r²SCAN run on N3≡Al• dangling bond near the Si₃N₄/polar Al₀.₂₅Ga₀.₇₅N interfaces, 0.7 Å into the Al0.25Ga0.75N from interface 1, the metal face, (0001), of Al0.25Ga0.75N against Si3N4, total charge 0, reaction: Al-H + H′2 → Al-H′ + HH′ (remark: one path at one site in one model; more than one step, with one saddle converged; not checked against measurements) finished: activation energy of the forward reaction = 0.95 eV, E_TS − E_FS = 0.95 eV